DFT results

a-In–Ga–Zn–O with cation ratio In:Ga:Zn = 1:1:2, O atom (bonded to 1 In, 1 Ga and 2 Zn; 3.91 Å from the defect) at an O vacancy holding two H (charge +2; as one H on metal and a hydroxyl; the missing O was bonded to 1 In and 3 Zn; nearest metals Zn at 2.0 Å, Zn at 2.0 Å, In at 2.1 Å, Zn at 2.4 Å and Zn at 3.6 Å) by r²SCAN (remark: such values missed their lab check; a learned potential made the glass) → ¹⁷O quadrupole coupling C_Q (eQV_zz/h) 4.19 MHz, quadrupolar asymmetry 0.58
a-InGaZnO4 cooled at a rate of 270 × 10¹² K/s, O atom (bonded to 2 Ga and 2 Zn; 3.86 Å from the defect) at interstitial H (charge -1; as H on metal; nearest metals Zn at 1.6 Å, Zn at 1.8 Å, In at 2.7 Å, Zn at 3.2 Å and Zn at 3.6 Å) by HSE06 on r2SCAN geometries (remark: such values missed their lab check; a learned potential made the glass; the structure isn't a minimum in HSE06; usually not the lowest form at this charge) → ¹⁷O quadrupole coupling C_Q (eQV_zz/h) -3.01 MHz